Calculations on a Sc3Pd2Zn3(10-10) slab (space group #189) (film thickness 11.9 Å) with MACE-MPA-0 (machine-learned potential) yield a surface energy γ of 1.30 J/m².
Calculations on a SrMg3La2(110) slab (space group #123) (film thickness 11.3 Å) with MS1 (remark: doubtful: it includes the strain energy of another functional's geometry) yield a surface energy γ of 0.69 J/m².
Calculations on RhCoAl2 (space group P4/mmm) with MACE-MPA-0 (machine-learned potential) yield a ΔH_f of -0.83 eV atom⁻¹.
With HSE06 hybrid DFT, we obtain for a V3AgS6(11-20) slab (space group #148) (film thickness 5.5 Å) (remark: doubtful) a theoretical minimum vertical band gap of 0.485 eV.
With HISS, we obtain for Fe5Co (space group P-1) a theoretical E_g of 0.00 eV.
With MS2, we obtain for a Na2Li2PbSb2(10-11) slab (space group #166) (film thickness 8.4 Å) a VBM depth below vacuum of 3.81 eV.
With SevenNet-0 (machine-learned potential), we obtain for a neutral O vacancy (next to 4 La) in La6TaO12 (space group R-3) (38-atom cell, from the pure elements) a defect formation energy of 1.19 eV.
With r²SCAN+SOC, we obtain for the (100) surface of ZrAsS (space group Immm) (5.4 Å film) (remark: doubtful) an average DOS within approximately ±0.2 eV of the Fermi level of 0.349 states/eV per atom.
Calculations on a neutral silicon vacancy in Ni6BSi2 (space group #157) (27 atoms per supercell, pure elements as reference) with r²SCAN+rVV10 yield a defect formation energy of 3.04 eV.
With r2SCAN meta-GGA, we obtain for a neutral carbon interstitial in Ti6PtIn (space group #200) (32 atoms per supercell, pure elements as reference) a defect formation energy of 0.59 eV.
Calculations on VRuGa (space group #107) with DFT (PBEsol) yield an average DOS within approximately ±0.2 eV of the Fermi level of 0.509 states/eV per atom, a mean magnitude of the group velocity on the Fermi surface of 3.282 10⁵ m/s, a polycrystalline shear modulus in the Voigt-Reuss-Hill approximation of 97.20 GPa, a Hill-averaged Young's modulus of 253.3 GPa, a single-crystal elastic constant C11 of 329.3 GPa and a single-crystal elastic constant C12 of 149.8 GPa.
With DFT (PBEsol), we obtain for an Ag4Al3(001) slab (space group #139) (film thickness 13.9 Å) a workfunction of 4.67 eV.
With DFT (PBEsol), we obtain for a La2Hf2O5Se2(101) slab (space group #139) (film thickness 8.0 Å) a surface energy γ of 0.93 J/m².
Calculations on the (0001) surface of D019 WIr3 (space group P63/mmc) (4.4 Å film) with optB88-vdW yield an average DOS within approximately ±0.2 eV of the Fermi level of 1.196 states/eV per atom.
Calculations on Ca12Sn3SiO4 (space group Im-3m) with r2SCAN meta-GGA yield a density of 3.493 g/cm^3, a mean nearest-neighbour distance of 2.596 Å, a cell parameter a of 9.595 Å, an average bond length from Sn to its 12 closest atoms of 3.401 Å and an average bond length from Si to its 12 closest atoms of 3.367 Å.
Calculations on a (001) film of TiNiAl2 (thickness ≈ 12 Å, indices referred to the ordered cell, Cu substituted for the outermost Al) with DFT (PBEsol) yield a mean nearest-neighbour distance of 2.400 Å, a vertical height h between the lowest and highest atoms of 11.59 Å and a distance from a substituent to the closest unsubstituted atom of the slab of 2.357 Å.